According to PBEsol ΔSCF on r2SCAN+rVV10 geometries, a C atom (in C5H8InO3; bonded to O and 2 C; one of 2 alike) of the adsorbed product of the step O-In(acac)2* + H2O → O-In(OH)(acac)* + Hacac (earlier: In(acac)3 binds at O-H and loses acac as Hacac) on a-InGaZnO₄ with OH coverage of 6.9 nm⁻² (0.86 nm⁻² coverage) (remark: not checked against measurements; one small patch, and a learned potential made the glass; the surface is metastable, as it has a lower form; the product may have lower forms) has a core-level C 1s binding-energy shift (relative to C bonded to O and 2 C in gaseous In(acac)3) of -0.56 eV. At the PBEsol ΔSCF on r2SCAN+rVV10 geometries level, a C atom (bonded to 3 C and N) of intact adsorbed tBuNH2 on bare Si(100), with buckled dimers (p(2×2)) (coverage 0.85 per nm²) (remark: not checked against measurements) shows a core-level C 1s binding-energy shift (relative to C bonded to N and 3 C in gaseous tBuNH2) of 0.41 eV. According to HSE06 ΔSCF on r2SCAN+rVV10 geometries, a C atom (bonded to 3 H and C; C-C 1.53 Å) of intact adsorbed AlEt3 on amorphous Al2O3 with 7.2 F per nm² (coverage 0.90 per nm²) (remark: not checked against measurements; one small patch, and a learned potential made the glass; the surface is metastable, as it has a lower form; partly dissociated, with a bond stretched by over 18%; a bond of the surface opens) has a ΔEB(C 1s) relative to C bound to 3 H and C in the free Al(C2H5)3 molecule of 0.65 eV. According to r2SCAN ΔSCF on r2SCAN+rVV10 geometries, a C atom (in C4H13N2OZr; bonded to 3 H and N; C-N 1.45 Å) of the adsorbed product of the step O-Zr(NMe2)3* + H2O → O-Zr(NMe2)2(OH)* + HNMe2 (earlier: Zr(NMe2)4 binds at O-H and loses NMe2 as HNMe2) on α-cristobalite SiO₂ (101) with silanol number αOH = 4.9 nm⁻² (single silanols) (0.61 nm⁻² coverage) (remark: not checked against measurements; the product may have lower forms) has a C 1s core-electron binding energy shift (ΔCEBE) from C attached to 3 H and one N in gaseous Zr(N(CH3)2)4 of 0.66 eV, an initial-state component of the C 1s chemical shift with respect to carbon bonded to 3 H and one N in gaseous tetrakis(dimethylamino)zirconium of 1.14 eV and a final-state (screening) part of the C 1s shift (relative to C bonded to 3 H and N in gaseous Zr(NMe2)4) of -0.48 eV. According to r2SCAN ΔSCF on r2SCAN+rVV10 geometries, a C atom (bonded to 3 H and N; one of 2 alike) of intact adsorbed SiMe3(NMe2) on bare W(110) (coverage 0.88 per nm²) (remark: not checked against measurements) has a shift in carbon 1s binding energy, after adding the work function of the surface without adsorbate, from that of C bonded to 3 H and one N in N,N-dimethyltrimethylsilylamine vapour of -0.50 eV, a C 1s BE shift (initial-state only, adsorbate-free surface WF added, vs. C bound to 3 H and N in TMSDMA gas) of 2.14 eV and a C 1s XPS shift, final-state part (ref. C bonded to 3 H and 1 N in SiMe3(NMe2) gas, Φ of adsorbate-free surface added) of -2.64 eV. At the PBEsol ΔSCF on r2SCAN+rVV10 geometries level, a C atom (in CO; bonded to O, and to 3 Ir of the surface) of reacted Mo(CO)6 (split into C5MoO5 (on Ir and O) and CO (on Ir)) on (111) surface of iridium with 25% of its fcc hollows occupied by oxygen in a 2×2 superstructure (0.98 nm⁻² coverage) (remark: not checked against measurements; other products may be lower) shows a chemical shift ΔEb of the C 1s photoelectron line after adding the work function of the surface without adsorbates, taking C attached to O and Mo in gas-phase Mo hexacarbonyl as zero of -2.03 eV. At the PBEsol ΔSCF on r2SCAN+rVV10 geometries level, a C atom (in C2H5; bonded to 3 H and C) of reacted AlEt3 (split into C4H10Al (on O) and C2H5 (on Mo)) on Mo(110), with half a layer of O in threefold hollows (2×1) (coverage 0.89 per nm²) (remark: not checked against measurements; other products may be lower) shows a core-level C 1s binding-energy shift (relative to C bonded to 3 H and C in gaseous AlEt3, after adding the adsorbate-free surface's work function) of -1.04 eV. At the r2SCAN ΔSCF on r2SCAN+rVV10 geometries level, a C atom (bonded to 3 H and C; one of 8 alike) of intact adsorbed Hf(OiPr)4 on β-Si3N4(0001) with 6.0 NH2 and 6.0 NH per nm² (coverage 0.67 per nm²) (remark: not checked against measurements) shows a core-level C 1s binding-energy shift (relative to C bonded to 3 H and C in gaseous Hf(OiPr)4) of -0.97 eV, an initial-state part of the C 1s shift (relative to C bonded to 3 H and C in gaseous Hf(OiPr)4) of -0.30 eV and a final-state (screening) part of the C 1s shift (relative to C bonded to 3 H and C in gaseous Hf(OiPr)4) of -0.67 eV. According to r2SCAN ΔSCF on r2SCAN+rVV10 geometries, a C atom (in C5H7O2; bonded to O and 2 C; one of 2 alike) of reacted acetylacetone (enol) (split into C5H7O2 (on Hf) and H (on O)) on hydroxyl-covered monoclinic HfO₂(001) with a bridging OH density of 7.6 × 10¹⁴ cm⁻² (0.95 nm⁻² coverage) (remark: not checked against measurements; other products may be lower) has a C 1s XPS chemical shift with respect to the C atom of gaseous acetylacetone that is bonded to O and 2 C and lies 1.31, 1.38 and 1.49 Å from its non-hydrogen neighbours of -1.01 eV, an initial-state part of the C 1s shift (relative to C bonded to O and 2 C in gaseous Hacac, 1.31, 1.38 and 1.49 Å from its heavy neighbours) of 0.13 eV and a final-state (screening) part of the C 1s shift (relative to C bonded to O and 2 C in gaseous Hacac, 1.31, 1.38 and 1.49 Å from its heavy neighbours) of -1.14 eV. According to r2SCAN ΔSCF on r2SCAN+rVV10 geometries, a C atom (in C3H9Si; bonded to 3 H and Si; C-Si 1.89 Å; one of 2 alike) of reacted SiMe3(NHSiMe3) (split into C3H10NSi (on Ta) and C3H9Si (on Ta)) on bare cubic TaN(100), distorted (coverage 0.65 per nm²) (remark: not checked against measurements; the thin slab distorts; the surface is metastable, as it has a lower form; the slab is probably too thin, so it may be 0.4 eV off; other products may be lower) has a core-level C 1s binding-energy shift (relative to C bonded to 3 H and Si in gaseous SiMe3(NHSiMe3), after adding the adsorbate-free surface's work function) of -1.88 eV, an initial-state part of the C 1s shift (relative to C bonded to 3 H and Si in gaseous SiMe3(NHSiMe3), after adding the adsorbate-free surface's work function) of -0.03 eV and a final-state (screening) part of the C 1s shift (relative to C bonded to 3 H and Si in gaseous SiMe3(NHSiMe3), after adding the adsorbate-free surface's work function) of -1.85 eV. At the RPBE ΔSCF on r2SCAN+rVV10 geometries level, a C atom (bonded to H and 2 C; one of 3 alike) of intact adsorbed benzene on adsorbate-free Co(0001) (1.19 nm⁻² coverage) (remark: not checked against measurements) shows a core-level C 1s binding-energy shift (relative to C bonded to H and 2 C in gaseous C6H6, after adding the adsorbate-free surface's work function) of -0.82 eV. At the r2SCAN ΔSCF on r2SCAN+rVV10 geometries level, a C atom (in C5H14AlO; bonded to 3 H and Al; one of 2 alike) of reacted AlMe2(OiPr) (turned into C5H14AlO (with H from the slab, on O)) on TiN(111), with a full layer of O in the places of the next N, and H on one O in three (coverage 1.08 per nm²) (remark: not checked against measurements; an idealized termination; other products may be lower; the hole is probably overscreened in this small cell) shows a C 1s CLS (reference: C bonded to 3 H and Al in gas-phase Al(CH3)2(OiPr), work function φ of the adsorbate-free surface added) of -1.63 eV and a final-state (screening) part of the C 1s shift (relative to C bonded to 3 H and Al in gaseous AlMe2(OiPr), after adding the adsorbate-free surface's work function) of -1.27 eV. According to RPBE ΔSCF on r2SCAN+rVV10 geometries, a C atom (bonded to 3 H and C) of intact adsorbed EtCOOH on adsorbate-free Rh(111) (1.01 nm⁻² coverage) (remark: not checked against measurements; the hole is probably overscreened in this small cell; a charge-transfer final state, so the main line may lie higher) has a C 1s binding energy shift relative to C bonded to 3 H and C in gas-phase propionic acid, after adding the work function of the adsorbate-free surface of -0.32 eV. According to PBEsol ΔSCF on r2SCAN+rVV10 geometries, a C atom (in C5CrO5; bonded to O and Cr, and to 2 Ru and Al of the surface; one of 2 alike) of reacted Cr(CO)6 (split into C5CrO5 (on Al and Ru) and CO (on Al and Ru)) on bare (110) face of RuAl (1.00 nm⁻² coverage) (remark: not checked against measurements; other products may be lower) has a carbon 1s binding energy plus the work function of the adsorbate-free surface, relative to the 1s binding energy of carbon bonded to oxygen and chromium in Cr(CO)₆ vapor of -3.54 eV. According to r2SCAN ΔSCF on r2SCAN+rVV10 geometries, a C atom (bonded to 2 F, and to Si and Co of the surface) of intact adsorbed CF2 on bare CoSi₂(111) slab whose topmost trilayer is Si–Co–Si (0.91 nm⁻² coverage) (remark: not checked against measurements; at best metastable, as a reacted form is lower) has a C 1s binding energy shift relative to C bonded to 2 F in gas-phase CF₂, with the work function of the adsorbate-free surface added of -6.35 eV, a C 1s BE shift due to initial-state effects, relative to C with bonds to 2 F in CF₂ vapor, with the adsorbate-free surface's WF added of -0.33 eV and a final-state (FS) term of the C 1s CLS (ref. C bound to 2 F in CF₂ gas, adsorbate-free surface WF added) of -6.02 eV. At the r2SCAN ΔSCF on r2SCAN+rVV10 geometries level, a C atom (in C2H5S; bonded to 2 H, C and S) of the adsorbed product of the step OH* + EtSH → SEt* + H2O on hydroxylated wurtzite ZnO(0001), with 5.6 bridging OH per nm² (coverage 0.92 per nm²) (remark: not checked against measurements; the slab has an unscreened polarization field; the product may have lower forms) shows a core-level C 1s binding-energy shift (relative to C bonded to 2 H, C and S in gaseous EtSH) of -2.67 eV, an initial-state part of the C 1s shift (relative to C bonded to 2 H, C and S in gaseous EtSH) of -1.00 eV and a final-state (screening) part of the C 1s shift (relative to C bonded to 2 H, C and S in gaseous EtSH) of -1.67 eV.